First-principles data

1. amorphous In-Ga-Zn oxide (In:Ga:Zn = 2:3:1), Ga atom (with a share of the trapped electrons; neighbours O at 1.86, 1.93 and 1.94 Å; nearest metal Ga at 2.49 Å; 3.1 Å from the defect) at interstitial H (charge -1; as a hydroxyl; nearest metals In at 2.3 Å, Ga at 2.5 Å, Ga at 2.6 Å, Ga at 2.7 Å and Zn at 3.0 Å): r2SCAN (remark: such values missed their lab check; a learned potential made the glass; metals trap two of the electrons, and in HSE06 such forms are almost never as stable as charge +1; includes a lasting rearrangement of the glass) ⁷¹Ga C_Q -24.0 MHz, η (EFG) 0.70
2. amorphous In-Ga-Zn-O (In:Ga:Zn = 1:4:1), Ga atom (bonded to 5 O; 3.97 Å from the defect) at an O vacancy holding two H (charge +2; as one H on metal and a hydroxyl; the missing O was bonded to 2 Ga and 1 Zn; nearest metals Ga at 1.8 Å, Ga at 1.9 Å, Zn at 2.6 Å, Ga at 2.9 Å and Ga at 3.7 Å): LAK on r²SCAN geometries (remark: such values missed their lab check; a learned potential made the glass) ⁷¹Ga C_Q -22.9 MHz
3. amorphous Ga-Zn-O with Ga:Zn = 2:1, Ga atom (bonded to 4 O; 3.33 Å from the defect) at interstitial H (charge -1; as a hydroxyl; nearest metals Ga at 2.5 Å, Zn at 2.5 Å, Ga at 2.5 Å, Ga at 2.7 Å and Ga at 2.8 Å): HSE06 on r²SCAN geometries (remark: such values missed their lab check; a learned potential made the glass; metals trap two of the electrons) ⁷¹Ga C_Q -7.8 MHz
4. amorphous Ga-Zn oxide (Ga:Zn = 5:1), Ga atom (bonded to 5 O at 1.87 to 1.97 Å), defect-free, quenched sample 6: r²SCAN with semicore states (remark: such values missed their lab check; a learned potential made the glass) ⁷¹Ga C_Q 13.6 MHz
5. amorphous In-Ga oxide (In:Ga = 1:5), Ga atom (bonded to 4 O; to 5 O without the defect; 3.80 Å from the defect) at an O vacancy holding one H (charge +1; as H on metal; the missing O was bonded to 1 In and 2 Ga; nearest metals Ga at 1.7 Å, In at 2.2 Å, Ga at 2.8 Å, Ga at 3.0 Å and Ga at 3.3 Å): LAK on r²SCAN geometries (remark: such values missed their lab check; a learned potential made the glass; includes a lasting rearrangement of the glass) ⁷¹Ga C_Q 20.1 MHz
6. amorphous In-Ga-O with In:Ga = 1:1, Ga atom (bonded to 5 O; 3.54 Å from the defect) at an O vacancy (charge 0; the missing O was bonded to 3 Ga; nearest metals Ga at 1.5 Å, Ga at 1.6 Å, Ga at 2.4 Å, In at 3.4 Å and Ga at 3.4 Å): r2SCAN (remark: such values missed their lab check; a learned potential made the glass) ⁷¹Ga C_Q -27.8 MHz, η (EFG) 0.51
7. amorphous In-Ga-Zn-O (In:Ga:Zn = 3:2:1), Ga atom (bonded to 5 O; 3.21 Å from the defect) at an O vacancy holding two H (charge +2; as one H on metal and a hydroxyl; the missing O was bonded to 2 In, 1 Ga and 1 Zn; nearest metals Zn at 1.8 Å, Ga at 1.9 Å, In at 2.8 Å, In at 2.8 Å and In at 3.2 Å): HSE06 on r²SCAN geometries (remark: such values missed their lab check; a learned potential made the glass) ⁷¹Ga C_Q -30.3 MHz
8. amorphous In-Ga-Zn-O (In:Ga:Zn = 1:2:1), Ga atom (bonded to 4 O at 1.79 to 1.90 Å), sample 8, generated by quenching, no defect introduced: LAK on r²SCAN geometries (remark: such values missed their lab check; a learned potential made the glass) ⁷¹Ga C_Q 11.2 MHz
9. amorphous Ga-Zn-O with Ga:Zn = 1:1, Ga atom (bonded to 4 O; 3.37 Å from the defect) at interstitial H (charge -1; as H on metal; nearest metals Zn at 1.7 Å, Zn at 1.7 Å, Zn at 3.2 Å, Ga at 3.3 Å and Ga at 3.3 Å): r2SCAN (remark: such values missed their lab check; a learned potential made the glass; usually not the lowest form at this charge) ⁷¹Ga C_Q 16.9 MHz, η (EFG) 0.43
10. non-crystalline Ga2O3, Ga atom (bonded to 5 O; 3.68 Å from the defect) at an O vacancy (charge +2; the missing O was bonded to 3 Ga; nearest metals Ga at 2.4 Å, Ga at 2.5 Å, Ga at 2.7 Å, Ga at 3.1 Å and Ga at 3.7 Å): HSE06 on r²SCAN geometries (remark: such values missed their lab check; a learned potential made the glass; includes a lasting rearrangement of the glass) ⁷¹Ga C_Q 7.6 MHz
11. amorphous In-Ga oxide (In:Ga = 1:2), Ga atom (neighbours O at 1.84, 1.99, 2.12 and 2.15 Å; H at 1.58 Å; nearest metal Ga at 2.94 Å; 1.58 Å from the defect) at an O vacancy holding one H (charge +1; as H on metal; the missing O was bonded to 3 Ga; nearest metals Ga at 1.9 Å, Ga at 2.3 Å, Ga at 2.7 Å, Ga at 2.9 Å and Ga at 2.9 Å): HSE06 on r²SCAN geometries (remark: such values missed their lab check; a learned potential made the glass) ⁷¹Ga C_Q -40.5 MHz, η (EFG) 0.18